α-cristobalite SiO2(101) with 4.9 single silanols per nm², band of the C-H stretch of CH bonded to two C and Hf (8 modes per cell) at the reacting site after the step O-H* + Hf(MeCp)2Me(OMe) → O-Hf(MeCp)2Me* + MeOH, 1.6 nm² cell by rev-vdW-DF2 (remark: not checked against measurements; the product may have lower forms) -> IR intensity per cell with the field normal to the surface 6.6 km/mol